Computed values

crystal & system & method & remark & C 1s XPS peak position on a binding-energy scale zeroed at the adsorbate-free surface's vacuum level and calibrated with one measured line [eV] \\
\hline
α-cristobalite SiO$_{2}$(101) slab with single (Q3) silanols at a coverage of 4.9 nm⁻² & C atom (in C8H21HfN2O; bonded to 2 H, N and C; one of 4 alike) of the adsorbed product of the step O-Hf(NEt2)3* + H2O → O-Hf(NEt2)2(OH)* + HNEt2 (earlier: Hf(NEt2)4 binds at O-H and loses NEt2 as HNEt2), adsorbed at an areal density of 0.61/nm² & r2SCAN ΔSCF on r2SCAN+rVV10 geometries & its lab check passed, but had no case like this; the product may have lower forms & 290.54 \\